r2SCAN meta-GGA run on V_O with added H near the a-Al2O3/a-InGaZnO4 interface, in the amorphous Al2O3, 1.2 Å away from interface 1 (remark: one site in one model; shallow levels aren't counted; the passivant doesn't stay bonded at the defect; includes a wider rearrangement of the stack) finished: lowest-formation-energy charge state across the whole amorphous InGaZnO4 band gap = 3 e
r2SCAN meta-GGA run on O vacancy with 2 added F atoms near the amorphous SiO2/amorphous InGaZnO4 interface, in the amorphous InGaZnO4, 0.7 Å away from interface 2 (remark: one site in one model; shallow levels aren't counted) finished: lowest-formation-energy charge state across the whole amorphous InGaZnO4 band gap = 0.00 e